HSE06 hybrid DFT gives Ba3Fe3Si2TaO14 (P321) (remark: not the ground state) a calculated largest energy gap near the Fermi level of 3.833 eV, a calculated energy gap between occupied and unoccupied states of 3.833 eV and a maximum site-projected spin moment of 4.000 Bohr magnetons.
HISS gives the Ni-Al compound NiAl5 (P4/mmm, tetragonal) a calculated bandgap energy of 0.00 eV.
r2SCAN+D3(BJ)-ATM gives a neutral Ru vacancy (12-fold site) in Zr4Ru7Ge6 (Im-3m) (34-atom cell) a near-Fermi-level density of states (DOS, window half-width ≈ 0.4 eV) of 0.525 states/eV per atom.
r2SCAN meta-GGA predicts that I substituting for Se in stannite Cu2HgSnSe4 (I-42m) (1 in 16) has a lattice parameter a of 5.906 Å, a unit cell dimension c of 11.62 Å, a mean dopant-site bond length (CN = 4) of 2.878 Å and a volumetric strain based on volume per atom of 2.602 %.
DFT (PBEsol) predicts that the (001) surface of molybdenum aluminum carbide (Mo3Al2C) (P4132, cubic) (5.1 Å film) has a near-Fermi-level density of states (DOS, window half-width ≈ 0.2 eV) of 0.825 states/eV per atom.
HSE06 hybrid DFT predicts that a neutral oxygen vacancy (site 4 of 6) in CO8Rb3V (Cm, monoclinic) (26-atom cell) has an average outward relaxation of the first-neighbor shell around the defect of -0.226 Å and a greatest distance moved by any host atom of 0.400 Å.
r2SCAN meta-GGA predicts that rubidium silver oxide (RbAgO2) (Cmcm, orthorhombic) has an E_f of -0.76 eV/atom.
DFT (PBEsol) gives the La-Mn-Al compound LaMnAl3 (Pm-3m, cubic) a near-Fermi-level density of states (DOS, window half-width ≈ 0.4 eV) of 0.385 states/eV per atom, a Voigt–Reuss–Hill shear modulus of 59.90 GPa, a modulus of elasticity (Hill average) of 147.6 GPa, a stiffness matrix element C11 of 241.6 GPa, a stiffness matrix element C12 of 17.08 GPa and a stiffness matrix element C44 of 38.25 GPa.
DFT-LDA gives Co2GeIr2O12Pb (P31m, trigonal) (remark: doubtful: it includes the strain energy of another functional's geometry) an E_f of -1.29 eV/atom.
DFT (PBEsol) predicts that a (11-20)-oriented C2InPTi4 surface (P-6m2, hexagonal) (7.8 Å film) has a near-Fermi-level density of states (DOS, window half-width ≈ 0.2 eV) of 0.574 states/eV per atom.
r2SCAN meta-GGA gives a (100) thin film of Ca-Mg-Bi compound CaMgBi (about 9 Å thick (on the ordered crystal's own axes), with Sr for the outermost Ca) an electron work function of 3.47 eV.
r2SCAN meta-GGA predicts that substitutional bromine on the fluorine site in Cl2FFeK (P4/mmm, tetragonal) (1 in 6) has a calculated largest energy gap near the Fermi level of 1.507 eV and a calculated energy gap between occupied and unoccupied states of 1.188 eV.
SCAN+rVV10 gives the (110) surface of RaO (Fm-3m) (16.0 Å film) (remark: doubtful: it includes the strain energy of another functional's geometry) a specific surface energy of 0.77 J/m².
r2SCAN meta-GGA gives the (100) surface of Ta4Mo3 (C2/m) (15.2 Å film) an average nearest-neighbour interatomic distance of 2.720 Å, a z_max − z_min of the slab's atomic positions of 14.11 Å and a minimum interatomic distance of 2.634 Å.
DFT (PBEsol) gives a neutral Ti-on-Nb antisite in Ti5NbC3N3 (P3m1) (48-atom cell, from the pure elements) a formation energy E_f of -1.15 eV.
PET-OMat-S (machine-learned potential) gives substitutional nickel on the palladium site (site 4 of 7) in Pt-Pd compound Pt5Pd7 (Cm, monoclinic) (1 in 21) a ΔE_sub of 0.00 eV.
HSE06 hybrid DFT gives the Pt-Au-Zn compound Pt3AuZn4 (P4/mmm, tetragonal) a near-Fermi-level density of states (DOS, window half-width ≈ 0.2 eV) of 0.194 states/eV per atom.
PET-OMat-S (machine-learned potential) predicts that neutral antisite antimony on the phosphorus sublattice (site 3 of 4) in Al3Ga3P4Sb2 (Cm, monoclinic) (36-atom cell, from the pure elements) has a formation energy E_f of 0.86 eV.
r2SCAN meta-GGA gives the (11-20) surface of molybdenum manganese aluminum carbide (Mo3MnAl2C2) (P3m1, trigonal) (7.4 Å film) (remark: doubtful) an electron work function of 3.99 eV.
DFT (PBEsol) gives substitutional bromine on the selenium site in NpSbSe (P4/nmm, tetragonal) (1 in 8) a near-Fermi-level density of states (DOS, window half-width ≈ 0.4 eV) of 2.080 states/eV per atom, a DOS spin polarization near EF of 89.17 %, a total magnetic moment per cell of 31.19 Bohr magnetons and a maximum site-projected spin moment of 3.627 Bohr magnetons.
PBEsol+DMFT predicts that L21 AlCo2Mn has a largest local d moment surviving at long times in the paramagnet of 3.233 Bohr magnetons and a maximum short-time (τ = 0) d-shell moment of 3.457 Bohr magnetons.
DFT (PBEsol) predicts that the (110) surface of Sc4AsSe4 (I4/m) (18.0 Å film) has a specific surface energy of 0.99 J/m².
r2SCAN meta-GGA gives substitutional lanthanum on the yttrium site (next to 3 S and 3 Se) in CS4Se3Y8 (R-3m, rhombohedral) (1 in 16) a lattice parameter a of 7.968 Å, a unit cell dimension c of 19.27 Å, a mean dopant-site bond length (CN = 6) of 2.898 Å and a volumetric strain based on volume per atom of 1.423 %.
HSE06 hybrid DFT predicts that ytterbium gold silicide (YbAu2Si2) (I4/mmm, tetragonal) (remark: doubtful) has a near-Fermi-level density of states (DOS, window half-width ≈ 0.2 eV) of 0.222 states/eV per atom.
GW (G₀W₀@r2SCAN) predicts that Cd4GeO16Sn5 (P-1, triclinic) has a calculated largest energy gap near the Fermi level of 2.522 eV and a calculated energy gap between occupied and unoccupied states of 2.522 eV.
HSE06 hybrid DFT predicts that the (100) surface of V-Rh compound V4Rh5 (I4/mmm, tetragonal) (8.0 Å film) has a near-Fermi-level density of states (DOS, window half-width ≈ 0.2 eV) of 0.903 states/eV per atom.
SevenNet-l3i5 (machine-learned potential) predicts that titanium niobium aluminum nitride (TiNbAlN) (P-6m2, hexagonal) has a mean atomic volume of 14.0 A^3/atom.
HSE06 hybrid DFT predicts that the (110) surface of SrZnSn2 (P21/m) (9.8 Å film) (remark: doubtful: the cells may differ in a second way, such as a distortion that only some of them made, so their differences needn't come from the stated change) has an electron work function of 3.63 eV.
rVV10 predicts that aluminum indium gallium selenide (Al2In13Ga9Se24) (P3, trigonal) (far pair) has a pair interaction energy (negative = attractive) of -0.088 eV.
vdW-DF2 predicts that Ga substituting for Ge (6-fold site) in SrGe2O5 (C2/c) (1 in 8) (remark: doubtful: it includes the strain energy of another functional's geometry) has a ΔE_sub of 0.63 eV.
v2-sregTM predicts that Sn5GeN8 (R-3m) has a me* of 0.11 m₀.
DFT (PBEsol) gives the (100) surface of U-Rh-In compound U2Rh2In (P4/mbm, tetragonal) (11.3 Å film) an average nearest-neighbour interatomic distance of 2.738 Å, a z_max − z_min of the slab's atomic positions of 9.753 Å and a minimum interatomic distance of 2.691 Å.